Computed values

* aluminum antimonide in F-43m, #216, interstitial Sb (Sbᵢ): HSE06 hybrid DFT transition level (+/3+) above Ev 0.20 eV, transition level (+/3+) below Ec 1.56 eV, donor level (0/+) above Ev 0.72 eV, donor level (0/+) below Ec 1.04 eV, acceptor level (-/0) above Ev 0.91 eV, acceptor level (-/0) below Ec 0.86 eV
* baddeleyite-type TiO2 in P21/c, Ga on Ti's site: r²SCAN with HSE06 band edges donor level (0/+) above Ev 0.40 eV, donor level (0/+) below Ec 3.44 eV, acceptor level (-/0) above Ev 0.44 eV, acceptor level (-/0) below Ec 3.40 eV
* zircon-type ZrSiO₄, F substitutional on O next to a N substitutional on O (FO–NO): HSE06 hybrid DFT (remark: the host may rearrange around F_O–N_O(-2)) transition level (2-/0) above Ev 5.81 eV, transition level (2-/0) below Ec 0.64 eV
* Mg₂InPN₄ in Pmn2₁, #31, Li substitutional on Mg (LiMg): HSE06 hybrid DFT (remark: further charges may be stable) acceptor level (-/0) above Ev 0.73 eV, acceptor level (-/0) below Ec 2.48 eV